formula, functional, remark, optical constant n at 1550 nm
Ge0.48Te0.34Se0.18 glass, r2SCAN with HSE06's shift, a learned potential made the glass, 4.337